{"compound": "Ni 3-atom cluster supported on TiN(111) with a complete O layer occupying the next layer of N sites", "system": "most stable structure that is 3D or stands on the surface", "method": "r²SCAN+rVV10", "remark": "an idealized termination", "shortest Ni-Ni distance within the cluster [Å]": 2.19, "shortest distance to a surface O atom [Å]": 1.87, "net Bader charge on the cluster [e]": 0.98, "net Hirshfeld spin moment on the cluster [μB]": 3.2, "adhesion energy against the free cluster frozen in this shape (positive if bound) [eV]": 3.73}
{"compound": "Ni3 cluster adsorbed on clean GaN(10-10)", "system": "most stable structure that is 3D or stands on the surface", "method": "r²SCAN+rVV10", "shortest Ni-Ni distance within the cluster [Å]": 2.24, "shortest distance to a surface N atom [Å]": 1.87, "net Bader charge on the cluster [e]": 0.26, "net Hirshfeld spin moment on the cluster [μB]": 2.2, "adhesion energy against the free cluster frozen in this shape (positive if bound) [eV]": 5.28}
{"compound": "Ni5/Mo(110)", "system": "most stable isomer lying flat on the surface", "method": "r²SCAN+rVV10", "shortest Ni-Ni distance within the cluster [Å]": 2.48, "shortest distance to a surface Mo atom [Å]": 2.32, "net Bader charge on the cluster [e]": -1.68, "net Hirshfeld spin moment on the cluster [μB]": 0.0, "adhesion energy against the free cluster frozen in this shape (positive if bound) [eV]": 15.32}
{"compound": "Ni5/Rh(111)", "system": "most stable isomer lying flat on the surface", "method": "DFT-PBEsol", "shortest Ni-Ni distance within the cluster [Å]": 2.40, "shortest distance to a surface Rh atom [Å]": 2.39, "net Bader charge on the cluster [e]": 0.45, "net Hirshfeld spin moment on the cluster [μB]": 2.9, "adhesion energy against the free cluster frozen in this shape (positive if bound) [eV]": 12.19}
{"compound": "4-atom nickel nucleus on the clean α-Al2O3(0001) surface", "system": "most stable isomer lying flat on the surface", "method": "r²SCAN+rVV10", "remark": "the flat form isn't level", "shortest Ni-Ni distance within the cluster [Å]": 2.23, "shortest distance to a surface O atom [Å]": 1.97, "net Bader charge on the cluster [e]": -0.04, "net Hirshfeld spin moment on the cluster [μB]": 3.9, "adhesion energy against the free cluster frozen in this shape (positive if bound) [eV]": 5.08}
{"compound": "Ni_4/θ-TaN(0001) with 1 ML NH occupying the next N sites", "system": "most stable structure that is 3D or stands on the surface", "method": "DFT-PBEsol", "remark": "an idealized termination", "shortest Ni-Ni distance within the cluster [Å]": 2.34, "shortest distance to a surface N atom [Å]": 1.90, "net Bader charge on the cluster [e]": 0.90, "net Hirshfeld spin moment on the cluster [μB]": 1.3, "adhesion energy against the free cluster frozen in this shape (positive if bound) [eV]": 5.10}
{"compound": "4-atom Ni cluster on clean W2N(001) in the tetragonal β-Mo2N structure type", "system": "most stable isomer lying flat on the surface", "method": "DFT-PBEsol", "remark": "the surface is metastable, as it has a lower form", "shortest Ni-Ni distance within the cluster [Å]": 2.42, "shortest distance to a surface N atom [Å]": 1.85, "net Bader charge on the cluster [e]": -0.67, "net Hirshfeld spin moment on the cluster [μB]": 0.0, "adhesion energy against the free cluster frozen in this shape (positive if bound) [eV]": 12.18}
{"compound": "Ni4 cluster adsorbed on clean ZrN(100)", "system": "most stable isomer lying flat on the surface", "method": "r²SCAN+rVV10", "remark": "the flat form isn't level", "shortest Ni-Ni distance within the cluster [Å]": 2.26, "shortest distance to a surface N atom [Å]": 1.85, "net Bader charge on the cluster [e]": -1.09, "net Hirshfeld spin moment on the cluster [μB]": 1.7, "adhesion energy against the free cluster frozen in this shape (positive if bound) [eV]": 8.58}
{"compound": "a 2-atom Ni cluster on bare InP(110)", "system": "lowest form found, including any reaction with the surface", "method": "r²SCAN+rVV10", "remark": "an atom lies within the surface; it reacts with the surface, and a lower structure may well be missing", "shortest Ni-Ni distance within the cluster [Å]": 2.40, "shortest distance to a surface P atom [Å]": 2.15, "net Bader charge on the cluster [e]": 0.10, "net Hirshfeld spin moment on the cluster [μB]": 0.0, "adhesion energy against the free cluster frozen in this shape (positive if bound) [eV]": 6.71}
{"compound": "Ni5/Ta(110)", "system": "most stable isomer lying flat on the surface", "method": "r²SCAN+rVV10", "shortest Ni-Ni distance within the cluster [Å]": 2.67, "shortest distance to a surface Ta atom [Å]": 2.41, "net Bader charge on the cluster [e]": -2.92, "net Hirshfeld spin moment on the cluster [μB]": 0.0, "adhesion energy against the free cluster frozen in this shape (positive if bound) [eV]": 19.43}
{"compound": "Ni_6 cluster on uncovered β-Si3N4(0001)", "system": "most stable isomer lying flat on the surface", "method": "r²SCAN+rVV10", "remark": "the surface is metastable, as it has a lower form", "shortest Ni-Ni distance within the cluster [Å]": 2.37, "shortest distance to a surface N atom [Å]": 1.86, "net Bader charge on the cluster [e]": 1.68, "net Hirshfeld spin moment on the cluster [μB]": 3.3, "adhesion energy against the free cluster frozen in this shape (positive if bound) [eV]": 18.20}
{"compound": "Ni6/W(110)", "system": "most stable isomer lying flat on the surface", "method": "r²SCAN+rVV10", "shortest Ni-Ni distance within the cluster [Å]": 2.51, "shortest distance to a surface W atom [Å]": 2.34, "net Bader charge on the cluster [e]": -2.00, "net Hirshfeld spin moment on the cluster [μB]": 0.0, "adhesion energy against the free cluster frozen in this shape (positive if bound) [eV]": 19.55}
{"compound": "a 4-atom Ni cluster on graphene", "system": "lowest heaped or upright form", "method": "r²SCAN+rVV10", "shortest Ni-Ni distance within the cluster [Å]": 2.28, "shortest distance to a surface C atom [Å]": 2.08, "net Bader charge on the cluster [e]": 0.76, "net Hirshfeld spin moment on the cluster [μB]": 2.7, "adhesion energy against the free cluster frozen in this shape (positive if bound) [eV]": 2.39}